DFT results

rev-vdW-DF2 predicts that PtF2 on Pt(111) has a minimum Pt(ads)-Pt(surf) bond distance of 2.61 angstrom, a minimum adsorbate–surface F–Pt distance of 2.27 angstrom and a maximum Pt-F bond length within the adsorbate of 1.98 angstrom.